Calculated properties

A Zn atom (bonded to 4 O; 3.59 Å from the defect) at interstitial H (charge +1; as a hydroxyl; nearest metals Zn at 2.4 Å, In at 2.7 Å, Zn at 2.9 Å, Ga at 3.0 Å and Zn at 3.0 Å) in amorphous InGaZnO4 generated with a cooling rate of 3 K/ps was studied in HSE06 on r²SCAN geometries (remark: such values missed their lab check; a learned potential made the glass; includes a lasting rearrangement of the glass), where its ⁶⁷Zn quadrupole coupling constant (C_Q) equals 26.3 MHz.